DFT results

Compound, Space group, Case, Functional, Energy of substitution [eV]
CoPd2Ni, "P-6m2, No. 187", "Au substitutional on Ni (Au_Ni), 1 in 9", PBEsol, -0.1